Simulation summary

Q: What does r2SCAN on HSE06 geometries give for a phosphorus antisite on the indium site next to nitrogen replacing phosphorus in zinc-blende InP in F-43m (q = +1, S = 1/2, approximately C_3v symmetry) (remark: this charge is never the stable one)?
A: The total indium spin population is -0.02 electrons, the total nitrogen spin population is 0.83 electrons and the total phosphorus spin population is 0.19 electrons.